Calculated properties

At the r2SCAN level, dissolved Ni in Pd2Si [P-62m] (rich limits set by the pure elements or spontaneous vacancies, ignoring other compounds) (remark: not checked against measurements; this route is in doubt) shows an equilibrium activation energy for diffusion by the interstitial mechanism, relative to its most stable site (Pd-rich limit) of 2.27 eV and an equilibrium activation energy for diffusion by the interstitial mechanism, relative to its most stable site (Si-rich limit) of 2.90 eV.

At the r2SCAN level, cadmium impurity atoms dissolved in TaN [P-62m] (rich limits set by the pure elements or spontaneous vacancies, ignoring other compounds) (remark: not checked against measurements; may not be converged with the cell's size; this route is in doubt) shows an equilibrium activation energy for diffusion by the interstitial mechanism, relative to its most stable site (Ta-rich limit) of 10.06 eV and an equilibrium activation energy for diffusion by the interstitial mechanism, relative to its most stable site (N-rich limit) of 12.76 eV.

According to RPBE on r²SCAN geometries, cobalt impurity atoms dissolved in HfC [Fm-3m] (rich limits set by the pure elements or spontaneous vacancies, ignoring other compounds) (remark: not checked against measurements) has an equilibrium activation energy for diffusion by the interstitial mechanism, relative to its most stable site (Hf-rich limit) of 2.91 eV and an equilibrium activation energy for diffusion by the interstitial mechanism, relative to its most stable site (C-rich limit) of 3.13 eV.

According to PBEsol on r²SCAN geometries, tantalum impurity atoms dissolved in Nb2N [P-31m] (rich limits set by the pure elements or spontaneous vacancies, ignoring other compounds) (remark: not checked against measurements; a lower, disordered structure isn't counted; this route is in doubt) has an equilibrium activation energy for diffusion by the interstitial mechanism, relative to its most stable site (Nb-rich limit) of 8.59 eV and an equilibrium activation energy for diffusion by the interstitial mechanism, relative to its most stable site (N-rich limit) of 10.20 eV.